Mn diffusion in bulk hcp Ru | DFT-r2SCAN (remark: this method missed its lab check) | Mn–V pair migration energy (Ru sites) 2.22 eV